Computed values

Formula	Space group	Functional	Direct absorption edge (α = 1 μm⁻¹) [eV]	Computed absorption onset relative to the band gap [eV]	Direct absorption edge (α = 10 μm⁻¹) [eV]	Direct optical absorption coefficient α at λ = 589 nm [per μm]	Maximum theoretical PV efficiency for a 0.5-micrometer-thick absorber (direct absorption only) [%]
BrF2IPb2	P4mm, tetragonal	r²SCAN+rVV10 shifted to the HSE06 gap	3.64	0.65	4.18	0.00	0.8